monoclinic Ni3In2O6 in C2/m, No. 12 was studied in r²SCAN, where its magnetic moment per atom equals 0.00 Bohr magnetons per atom.